{"formula": "free-standing La₂O₃ (0001) thin film of 6 cation layers (hexagonal, P-3m1)", "case": "indexed on a 3.9 × 3.9 × 6.1 Å cell, 2×2 cell, bare, doped with 1 Lu for La per 53 Å² cell, dopants in the second cation layer", "xc": "r2SCAN+rVV10", "remark": "not checked against measurements", "average effective coordination number of Lu": 6.7, "average Lu bond length [Å]": 2.313, "average Bader charge of Lu [e]": 2.11, "mean bond-vector change far from the dopant atoms [Å]": 0.01}